With CHGNet 0.3.0 (machine-learned potential), we obtain for MoFeCo3 (space group P1) a volume of 11.7 Å³ per atom. With r2SCAN+rVV10, we obtain for substitutional selenium on the phosphorus site (SeP) in chalcopyrite CdGeP$_2$ (space group I$\bar{4}$2d, tetragonal) (on 1 of 16 sublattice sites) a calculated widest gap near the Fermi level of 0.886 eV and a calculated gap between filled and empty levels of 0.000 eV. In experiments on undoped CdGeP2 (chalcopyrite, I-42d), the band gap is 1.8 eV (298 K). Calculations on a neutral lithium vacancy defect (VLi) in orthorhombic LiH$_2$AsOF$_6$ (space group Imma, orthorhombic) (44-site supercell) with OFR2 yield a net spin moment of the cell of 0.918 μB. With DFT-HSE06, we obtain for the (10$\bar{1}$0) surface plane of hexagonal Y$_3$RhGa$_3$Sn$_2$ (space group P$\bar{6}$2m, hexagonal) (18.6 Å thick film) a work function of 3.53 eV. With DFT-r2SCAN, we obtain for tetragonal Ba$_2$AuSb (space group P4/mmm, tetragonal) a density of states within about 0.4 eV of the Fermi level of 0.322 states/eV per atom. With DFT (LDA), we obtain for the (101) surface plane of tetragonal Ir$_5$InGa$_4$ (space group P4/mmm, tetragonal) (11.8 Å thick film) a work function of 4.36 eV. Calculations on a neutral palladium vacancy defect (VPd) (4-fold site) in trigonal Pd$_2$P (space group P31m, trigonal) (27-site supercell) with DFT-PBEsol yield a density of states within about 0.4 eV of the Fermi level of 0.523 states/eV per atom. With SevenNet-l3i5 (machine-learned potential), we obtain for Ag4Cu4PO5 (space group C2) (close pair) an interaction energy of the pair (negative for attraction) of -1.591 eV. With MS-B86bl, we obtain for AuCu4Zn4 (space group I4/mmm) a density of states within about 0.4 eV of the Fermi level of 0.285 states/eV per atom. Calculations on substitutional rhenium on the tungsten site (ReW) in tetragonal W$_4$Mo$_5$ (space group I4/mmm, tetragonal) (on 1 of 12 sublattice sites) with v2-sregTM yield a density of states within about 0.4 eV of the Fermi level of 0.599 states/eV per atom. Calculations on a neutral tellurium vacancy defect (VTe) (site 3 of 3) in trigonal HgZnSTe (space group P3m1, trigonal) (36-site supercell) with DFT-HSE06 yield a calculated widest gap near the Fermi level of 1.247 eV and a calculated gap between filled and empty levels of 1.247 eV. Calculations on orthorhombic ZrSnS$_2$Se$_2$ (space group Pmn2$_1$, orthorhombic) with DFT-PBEsol (remark: doubtful: it includes the strain energy of another functional's geometry) yield a formation energy of -0.86 eV per atom. Calculations on substitutional selenium on the iodine site (SeI) in monoclinic PoSbI (space group C2/m, monoclinic) (on 1 of 12 sublattice sites) with rVV10 yield a substitution energy of 1.34 eV. Calculations on an atomically thin sheet of monoclinic Zr$_3$Ti$_2$S$_{10}$ (space group C2/m, monoclinic) (1 layer thick) with HISS yield an electron affinity of 5.42 eV. With DFT-r2SCAN, we obtain for Ta substituting for Ti in MgTiIrGa (space group F-43m) (1 in 16) a lattice constant a of 6.208 Å, a mean distance from the doped site to its 8 nearest neighbours of 2.707 Å and a change in volume per atom of 0.275 %. Calculations on the (001) surface plane of tetragonal V$_2$MoAu (space group P4/nmm, tetragonal) (12.3 Å thick film) with DFT-PBEsol yield a surface energy of 1.46 J/m². With DFT-HSE06, we obtain for the (100) surface plane of tetragonal BaScP (space group P4/nmm, tetragonal) (10.5 Å thick film) a work function of 2.90 eV. With PET-OMAD-S (machine-learned potential), we obtain for monoclinic MgSn$_5$Te$_6$ (space group C2/m, monoclinic) a formation energy of -0.38 eV per atom. Calculations on the (100) surface plane of monoclinic MgNi$_6$In$_5$ (space group C2/m, monoclinic) (13.1 Å thick film) with DFT-r2SCAN yield a density of states within about 0.2 eV of the Fermi level of 0.583 states/eV per atom. With HSE12s, we obtain for Y substituting for Sr (site 1 of 2) in Sr3Zr2RuO9 (space group P4/mmm) (1 in 6) (remark: doubtful) a net spin moment of the cell of 3 μB. With DFT-r2SCAN, we obtain for tetragonal MnCrPt$_6$ (space group P4/mmm, tetragonal) a net magnetic moment of 0.94 μB per atom. With DFT-PBEsol, we obtain for the (100) surface plane of orthorhombic AlGa$_2$N$_3$ (space group Cmc2$_1$, orthorhombic) (9.5 Å thick film) an ionization potential of 6.00 eV. Calculations on the (110) surface of MgCo3Al2 (space group P4/mmm) (8.1 Å film) with DFT-r2SCAN (remark: doubtful) yield a work function of 4.26 eV. With DFT-PBEsol, we obtain for neutral antisite carbon on the silicon sublattice (CSi) (next to 1 Ge and 3 Si) in orthorhombic GeSi$_4$C (space group Imm2, orthorhombic) (30-atom host supercell, chemical potentials taken from the elemental phases) a formation energy of 1.09 eV.